{"formula": "Al1 O6 Sb1 Si1", "sg": "P4_2nm", "xc": "r²SCAN+rVV10", "density [g/cm³]": 5.43, "energy above competing phases [meV/atom]": 47, "cohesive energy [eV/atom]": 5.72}
{"formula": "BiGaO2(CO3)", "sg": "P21/c", "xc": "r²SCAN+rVV10", "volume [Å³ per atom]": 11.2}
{"formula": "Fe1 Pt2 Re1", "sg": "I4/mmm", "xc": "r²SCAN", "volume [Å³ per atom]": 14.2}
{"formula": "Be1 O3 Zn2", "sg": "Cc", "xc": "r²SCAN", "magnetic moment [μB per atom]": 0.00}
{"formula": "YMgCH", "sg": "Pnma", "xc": "r²SCAN+rVV10", "density [g/cm³]": 4.03, "cohesive energy [eV/atom]": 4.22, "states at Fermi level [per eV per atom]": 0.009}
{"formula": "Ba1 Ta3 Zn5", "sg": "P-3m1", "xc": "r²SCAN", "formation energy [eV per atom]": -0.13}
{"formula": "Au1 F7 Sn1 Sr1", "sg": "Ima2", "xc": "r²SCAN", "volume [Å³ per atom]": 15.1}
{"formula": "Mn1 O4 Y1", "sg": "I4_1/amd", "xc": "r²SCAN", "gain of a spin spiral over the lowest collinear order [meV per magnetic atom]": 0.0, "twist of the spin spiral [° per nm]": 0, "angle from collinear of the spiral's nearest spins that turn [°]": 0.00}
{"formula": "Ge1 In2", "sg": "I-4m2", "xc": "r²SCAN", "magnetic moment [μB per atom]": 0.00}
{"formula": "MgZrTe3", "sg": "P21/m", "xc": "r²SCAN+rVV10", "formation energy [eV per atom]": -1.03}
{"formula": "H6 Mn1 O6 Sn1", "sg": "R-3", "case": "(11-23) surface plane", "xc": "r²SCAN+rVV10", "surface energy [J/m²]": 0.86}
{"formula": "Ti4Mn3Ga", "sg": "Im-3m", "xc": "GGA-PBEsol", "shear modulus [GPa]": 77, "Young's modulus [GPa]": 201}
{"formula": "B1 Ba1 O4 Y1", "sg": "P-6m2", "xc": "r²SCAN", "formation energy [eV per atom]": -3.28}
{"formula": "Cl1 Re3 Se4", "sg": "P-1", "xc": "r²SCAN+rVV10", "shear modulus [GPa]": 23, "Young's modulus [GPa]": 56}
{"formula": "Ni2Pd11Sn3", "sg": "P4/mmm", "xc": "GGA-PBEsol", "remark": "the magnetic order is undecided", "largest atomic moment [μB]": 0.78, "magnetisation [T]": 0.00, "size of the spin polarisation at Fermi level [%]": 0.00, "lead of parallel spins over the best other order [meV per magnetic atom]": 0.0}
{"formula": "Ge2 In2 S3", "sg": "R-3m", "xc": "r²SCAN+rVV10", "magnetic moment [μB per atom]": 0.00}